According to r2SCAN+rVV10, the reaction H2(g) + Cl* → H* + HCl(g) (exchange with a surface group; the two bonds swap partners) at a surface Si atom on Si(001)-(2×1)-Cl surface with the in-plane lattice strained −1.5% from its unstrained value (slab model with a 2.29 nm² lateral cell) has a transition-state interatomic distance of the H–Si bond made in the reaction of 1.69 angstrom, a transition-state interatomic distance of the H–Cl bond made in the reaction of 1.73 angstrom, a transition-state interatomic distance of the H–H bond broken in the reaction of 0.90 angstrom, a d(Si–Cl) at the TS (bond cleaved) of 2.64 angstrom and a lower bound on the TS imaginary frequency of 668 1/cm.